DFT-PBE gives AlGaTi6C2 (space group P4/mmm) (on the lattice of Sc6GaAlC2) a density of electronic states g(E) within roughly 0.2 eV on either side of the Fermi level of 0.862 states/eV per atom. DFT-PBE gives InZn8Y2Ag (space group Pmmm) a theoretical VBM–CBM gap of 0.00 eV.